Computed values

Crystal; Symmetry; Case; Theory; Remark; Result
silicon (100)-(2×1) with a single hydrogen on each dimer atom; -; etch step (*Si)2(*SiH)SiH + H2O(g) + H2O(g) → (*Si)2SiH(OH) + *SiH2 + H2O(g) (H2O breaking the Si-Si dimer bond, with a second H2O as the proton's relay), 1.18 nm² surface cell; transition-state theory on ωB97M-V//r²SCAN+rVV10 with a CCSD(T) cluster correction; r2SCAN+rVV10 missed its lab check on barriers; "log10(k/s⁻¹) from the adsorbed state at 25 °C -12.5; log10(k/s⁻¹) from the adsorbed state at 250 °C -2.9; log10(k/s⁻¹) from the adsorbed state at 600 °C 2.0"
gas-phase dissociative ionization e⁻ + GeMe2Br2 → GeMeBr2 + CH3⁺ + 2 e⁻; -; -; ωB97M-V//ωB97X-D3(BJ); not checked against measurements; thermodynamic threshold (T = 0 K) 13.03 eV
ZnO; -; O vacancy, charge state 0, defect concentration 1×10²⁰ cm⁻³, orientational average; r²SCAN + T-matrix and Boltzmann transport; "this method missed its lab check; a lower structure may have been missed; this charge state may not be the stable one"; "relative lowering of the 300 K lattice thermal conductivity 31 %; 300 K thermal resistivity rise due to defects 9.2 m K/kW"
short-circuited Ru(0001)/wurtzite AlN(0001)/Ru(0001) capacitor; -; 8 cation planes thick, hcp Ru strained to fit the film, abrupt single-domain model; PBEsol on r²SCAN+rVV10 geometries; "the same calculation in HSE06 missed its lab check; sensitive to the k-mesh"; "n-type Schottky barrier with polarisation pointing away from the interface 2.52 eV; Φn (P pointing toward the interface) 2.70 eV; p-type SBH (polarization away from the interface) 1.71 eV; hole Schottky barrier height with polarization pointing toward the interface 1.52 eV"
4H-SiC; P63mc; C on Si's site next to interstitial H, 4H polytype, charge 0, Cs symmetry, local vibrational mode: the highest of 5, mainly a stretch of C-H; r²SCAN; rough, as the stretch pulls hard on its neighbours; "harmonic frequency ω 2815 1/cm; ω_harm (defect H → D) 2064 1/cm; harmonic frequency with ¹³C replacing one ¹²C atom 1.10 Å from the defect's H 2807 1/cm"
HF2⁻-mediated Si–O bond scission in the SiO2 model cluster Si(OH)3-OSi(OH)3 in water; -; no further explicit waters, etchant at 1 mol/L, associative path; LC-ωPBE-D3(BJ)/SMD//B3LYP-D4; "this method missed its lab check; with so few waters the separated reactants lie too high, so the etchant seems too reactive"; "effective activation Gibbs energy at 25 °C (maximum rise above the lowest preceding minimum, reactants included) 45.7 kJ mol⁻¹; per-bond log10 TST rate (rate in s⁻¹) for 1 M etchant at T = 25 °C 4.8"
gaseous AlBr3(thf); -; name: tribromo(tetrahydrofuran)aluminium; binary-encounter-Bethe (BEB) theory on Hartree-Fock orbitals with an ωB97M-V threshold; not checked against measurements; "total electron ionization cross section at 10 eV 0.0216 Å²; total electron ionization cross section at 12 eV 0.998 Å²; total electron ionization cross section at 15 eV 4.20 Å²; total electron ionization cross section at 20 eV 9.92 Å²; total electron ionization cross section at 30 eV 17.6 Å²; total electron ionization cross section at 50 eV 23.7 Å²"
a 2-atom Sb cluster on Ta(110); -; lowest form found, unreacted with the surface; GGA-PBEsol; the same calculation in r2SCAN+rVV10 missed its lab check; "−E_form per atom of the adsorbed cluster, relative to isolated adatoms (positive = stable) 0.02 eV; single-atom removal energy, referenced to an isolated adatom on the surface 0.04 eV; energy released per atom on forming the adsorbed cluster from free gas-phase atoms (positive if exothermic) 4.83 eV"
a-Si3N4 with 4.3 NH2/nm² and 4.3 NH/nm²; -; "reaction Mo(CO)6 → Mo(CO)5* + CO at a full inhibitor layer of 1,2,4-triazole (bound by triazole + NH2* → C2H2N3* + NH3; 3.4 per nm²), less one molecule per cell,, 1.16 nm² supercell"; r²SCAN+rVV10; "not checked against measurements; its edge-sharing tetrahedra may be unusually reactive; one patch of a glass that a learned potential made; the slab has a lower form"; "ΔETS (vs. separated reactants) 0.91 eV; activation barrier from the adsorbed state 1.63 eV; ΔETS, inhibited minus uninhibited surface, each at its best site 0.37 eV; reaction energy to the adsorbed products, relative to the separated reactants 0.26 eV; ΔE, separated reactants → separated products 0.38 eV"
gaseous ScCp3⁺; -; doublet, cation of: tris(cyclopentadienyl)scandium; ωB97X-D3(BJ); -; "shortest distance from the central scandium atom to a ligand carbon atom 2.502 Å; maximum centre-to-ligand Sc–C distance 2.534 Å; Cg–Sc–Cg angle (Cg = Cp ring centroid) 120 degrees"
Si vacancy near the interface of SiO2 on the (0001) and (000-1) faces of 4H-SiC; -; 5.8 Å into 4H-SiC from interface 1 (Si face, (0001), 4H-SiC/SiO2), site bonded to 4 C; HSE; one site in one model; "net spin magnetic moment in charge state -1 1 μB; R_min(C-C) across the vacancy (charge -1) 3.29 Å; maximum on-site spin moment from Hirshfeld partitioning, on C, charge state -1 0.51 μB"
Σ3 asymmetric [1-10] tilt GB with boundary planes (441) and (225) in CsCl-type RhAl; -; -; GGA-PBEsol; not checked against measurements; grain-boundary energy, γGB 1.545 J m-2